We ran DFT-HSE06 on a (001)-cut slab of Nb1 Ni3 (approx. thickness 14 Å, Sb instead of the outermost Nb) and found that its density of states within about 0.2 eV of the Fermi level is 0.383 states/eV per atom.
We ran DFT-PBEsol on a (100) slab of Fr1 Na2 S4 Sb1 (space group #121) (slab thickness = 11.0 Å) and found that its surface energy is 0.25 J/m².
We ran DFT-r2SCAN on CaSc4Ni5 (space group P4/mmm) and found that its density of states within about 0.2 eV of the Fermi level is 0.591 states/eV per atom.
We ran DFT-HSE06 on an Au$_\text{Si}$ (q = 0) center in Au3 Rb1 Si1 (space group #146) (35 atoms per supercell) and found that its calculated gap between filled and empty levels is 0.000 eV.
When a 2D form of Co1 Mo1 O6 Te1 (space group #18) (number of layers: 2) is calculated with PBEsol+DMFT (remark: not the ground state), the calculated band gap is 2.27 eV.
When a (010) slab of Al3 Cu2 Hf1 Ni1 Sc2 (space group #38) (slab thickness = 17.9 Å) is calculated with DFT-r2SCAN, the mean distance to the nearest neighbour is 2.571 Å, the distance between the film's outermost nuclei is 16.71 Å and the shortest distance between two atoms is 2.437 Å.
When CaRu4Ge6 (space group I-42m) is calculated with MACE-MPA-0 (machine-learned potential), the elastic constant C44 is 71.59 GPa, the Poisson's ratio (Hill average) is 0.303, the longitudinal speed of sound in a polycrystal is 5.248 km/s, the transverse speed of sound in a polycrystal is 2.791 km/s and the elastic Debye temperature is 353.7 K.
We ran AM05 on a (110) slab of C1 Ge4 (space group #12) (slab thickness = 10.8 Å) and found that its density of states within about 0.2 eV of the Fermi level is 0.172 states/eV per atom.
When ordered ZrSn$_{0.125}$Si$_{0.375}$Ge$_{0.5}$ (space group #8) is calculated with PET-OMat-S (machine-learned potential), the transverse speed of sound in a polycrystal is 3.136 km/s and the elastic Debye temperature is 389.1 K.
When Pt substituting for W in D019 WIr3 (space group P63/mmc) (1 in 6) is calculated with DFT-PBEsol, the lattice constant a is 5.496 Å, the lattice constant c is 4.389 Å, the mean distance from the doped site to its 12 nearest neighbours is 2.753 Å and the change in volume per atom is 0.133 %.
When Co1 Ni1 Sb2 Zr2 (space group #122) is calculated with DFT-PBEsol, the formation energy is -0.74 eV per atom.
When a (11$\bar{2}$0) slab of ordered Mg$_{0.25}$Cd$_{0.75}$S$_{0.75}$Se$_{0.25}$ (space group #156) (slab thickness = 10.4 Å) is calculated with DFT-r2SCAN, the surface energy is 0.43 J/m².